DFT results

Calculations on a thin (100)-oriented layer of Ru4Ir4Co (about 8 Å thick (on the ordered crystal's own axes), with Rh for the outermost Ir) with r²SCAN yield a magnetization M of 0.33 μB/atom.
Calculations on CoNi3Cu2 (P-3m1) with PBEsol yield a volume per atom of 10.7 A^3/atom.
With LDA, we obtain for Ti4CrN5 (I4/mmm, tetragonal) (remark: not the ground state) a near-Fermi-level density of states (DOS, window half-width ≈ 0.2 eV) of 0.641 states/eV per atom and a largest atomic spin magnetic moment of 0.000 Bohr magnetons.
Calculations on Ca-site La (LaCa) in CaNbPd6 (P4/mmm, tetragonal) (1 in 4) with HSE06 (remark: doubtful) yield a substitutional energy of -1.13 eV.
With PBEsol, we obtain for Ru substituting for Si in Zr2Si (I4/mcm) (1 in 8) a near-Fermi-level density of states (DOS, window half-width ≈ 0.4 eV) of 0.765 states/eV per atom.
Calculations on a neutral Zn-on-Te antisite defect (ZnTe) (site 3 of 4) in Cd5Zn2Se3Te4 (P1, triclinic) (28-atom cell) with evGW@r2SCAN yield a calculated max. energy gap near EF of 0.996 eV and a calculated energy gap between occupied and unoccupied states of 0.996 eV.
With r²SCAN, we obtain for Au-site Hg (HgAu) in TiAu2Cu (P4/mmm, tetragonal) (1 in 16) a near-Fermi-level density of states (DOS, window half-width ≈ 0.4 eV) of 0.511 states/eV per atom, a spin polarization around the Fermi energy of 25.56 %, a net μ_spin per cell of 7.319 Bohr magnetons and a largest atomic spin magnetic moment of 0.778 Bohr magnetons.
Calculations on BaAu2GaAl (I-4m2) with r2SCAN+D3(BJ)-ATM+SOC yield a near-Fermi-level density of states (DOS, window half-width ≈ 0.2 eV) of 0.541 states/eV per atom.